When TiNiAl4 in #24 is calculated with SevenNet-0 (machine-learned potential), the ΔHf is -0.4 eV atom⁻¹.

We ran DFT-LDA on Zr4TiC2Se in #187 (remark: doubtful: it includes the strain energy of another functional's geometry) and found that its ΔHf is -0.8 eV atom⁻¹.